Computed values

transition-state theory on rev-vdW-DF2//r²SCAN+rVV10 gives the reaction N-H* + Hf(NMe2)4 → N-Hf(NMe2)3* + HNMe2 (Hf(NMe2)4 = tetrakis(dimethylamido)hafnium) at a full inhibitor layer of (dimethylamino)trimethylsilane (bound by SiMe3(NMe2) + H* → SiC3H9* + C2H7N; 2.0 per nm²), less one molecule per cell, on (0001) surface of β-Si₃N₄ with 6.0 OH and 6.0 NH groups per square nanometre (lateral cell area 1.50 nm², under 10 Pa of gas) (remark: not checked against measurements; an unconfirmed saddle; other bonds change too; the slab has a lower form; with estimated vibrations) a common logarithm of the net per-site reaction rate in s⁻¹ at 150 °C, competition from other reactions ignored of -6.3, a common logarithm of the net per-site reaction rate in s⁻¹ at 250 °C, competition from other reactions ignored of -5.6 and a common logarithm of the net per-site reaction rate in s⁻¹ at 350 °C, competition from other reactions ignored of -5.2.
transition-state theory on HSE06-D3(BJ)//r²SCAN+rVV10 gives the reaction O-H* + MoCl5 → O-MoCl4* + HCl at a full inhibitor layer of benzotriazole (bound by benzotriazole + OH* → C6H4N3* + H2O; 2.1 per nm²) on amorphous SiO₂ with 4.1 OH/nm² (lateral cell area 1.45 nm², under 10 Pa of gas) (remark: not checked against measurements; one patch of a glass that a learned potential made; the slab has a lower form; with estimated vibrations) a common logarithm of the net per-site reaction rate in s⁻¹ at 250 °C, competition from other reactions ignored of -0.5, a common logarithm of the net per-site reaction rate in s⁻¹ at 400 °C, competition from other reactions ignored of -0.6 and a common logarithm of the net per-site reaction rate in s⁻¹ at 550 °C, competition from other reactions ignored of -0.6.
transition-state theory on rev-vdW-DF2//r²SCAN+rVV10 gives the reaction [C4H9S]* + Hf(NEtMe)4 → NEtMe* + [C4H9S]Hf(NEtMe)3 (Hf(NEtMe)4 = tetrakis(ethylmethylamido)hafnium) at a full inhibitor layer of butanethiol (bound by BuSH + OH* → C4H9S* + H2O; 3.3 per nm²), less one molecule per cell, on amorphous HfO₂ with 6.7 OH/nm² (lateral cell area 1.19 nm², under 10 Pa of gas) (remark: not checked against measurements; an unconfirmed saddle; one patch of a glass that a learned potential made; the separated products may be too high; with estimated vibrations) a common logarithm of the net per-site reaction rate in s⁻¹ at 150 °C, competition from other reactions ignored of -13.6, a common logarithm of the net per-site reaction rate in s⁻¹ at 250 °C, competition from other reactions ignored of -12.0 and a common logarithm of the net per-site reaction rate in s⁻¹ at 350 °C, competition from other reactions ignored of -11.0.
transition-state theory on r²SCAN+rVV10 gives the reaction [C5H4N]* + Hf(MeCp)2Me(OMe) → Me* + [C5H4N]Hf(MeCp)2(OMe)* (Hf(MeCp)2Me(OMe) = methoxo(methyl)bis(methylcyclopentadienyl)hafnium) at a full inhibitor layer of pyridine (bound by pyridine → C5H4N* + ½ H2; 4.7 per nm²), less one molecule per cell, on pristine W(110) (lateral cell area 1.48 nm², under 10 Pa of gas) (remark: not checked against measurements; from a constrained structure, not a true saddle; the product can fall back, so it assumes a further step that takes 1 s; the top may be a constrained point on the way into the layer; with estimated vibrations) a common logarithm of the net per-site reaction rate in s⁻¹ at 150 °C, competition from other reactions ignored of -8.3, a common logarithm of the net per-site reaction rate in s⁻¹ at 250 °C, competition from other reactions ignored of -10.1 and a common logarithm of the net per-site reaction rate in s⁻¹ at 350 °C, competition from other reactions ignored of -11.2.